Simulation summary

Within DFT (PBEsol), Cd2ZnMgO4 (#36) (-3.6% (010) biaxial strain, out-of-plane dimension fixed) is found to have a calculated smallest direct gap of 0.588 eV.
Within HSEsol, Sc2Ge2S5 (#164) is found to have a calculated smallest direct gap of 1.320 eV.